* SrNiSi2, (11-20)-oriented film, approximately 10 Å thick, indexed in the unit cell of the ordered structure: vdW-DF2 work function φ 3.15 eV
* Ti4SiC2Sb (space group P-6m2), (11-20) surface, 7.8 Å film: vdW-DF work function φ 3.52 eV